First-principles data

GeSb2Te4 (R3m) by rev-vdW-DF2 → volume per atom 31.7 Å^3/atom
Cd2Si2PSb2As (C2) by r2SCAN+SOC → CBM effective mass 0.09 m_e
PbHOBr (P63mc) by DFT-PBEsol → lowest optical-branch frequency at the BZ center (negative for an imaginary mode) 27.69 cm-1
Ag2CdGeTe2Se2 (C2), biaxial ε_∥ = -0.75%, (100) plane by DFT-PBEsol → lowest optical-branch frequency at the BZ center (negative for an imaginary mode) 27.12 cm-1